Simulation summary

When As2Te3(100) (C2/m) on a Ba3Nb2O8(0001) (R-3m) substrate is calculated with r²SCAN+rVV10 with HSE06 band edges, the valence offset (film less substrate) is 1.74 eV and the conduction offset (film less substrate) is -3.78 eV.

When KAs(010) (P212121) on an As2Se3(010) (P21/c) substrate is calculated with r²SCAN+rVV10 with HSE06 band edges, the valence offset (film less substrate) is 1.37 eV and the conduction offset (film less substrate) is 0.75 eV.

We ran r²SCAN+rVV10 with HSE06 band edges on R-3c Ga2O3(10-11) on I4/mmm Na2HgO2(001) and found that its valence offset (film less substrate) is -2.43 eV and its conduction offset (film less substrate) is -0.59 eV.

We ran r²SCAN+rVV10 with HSE06 band edges on BN(0001) (P63/mmc) on a CuAlO2(01-12) (R-3m) substrate and found that its valence offset (film less substrate) is -1.13 eV and its conduction offset (film less substrate) is 0.89 eV.